First-principles data

compound & symmetry & system & method & density of states within about 0.2 eV of the Fermi level [states/eV per atom] \\
\hline
CuO & P42/mmc & (101) surface, 10.1 Å film & rev-vdW-DF2 & 0.566 \\